Computed values

formula, method, remark, highest zone-center phonon [cm⁻¹]
PbFCl-type SrFI, SevenNet-0+D3(BJ) (machine-learned potential), without LO-TO splitting, 261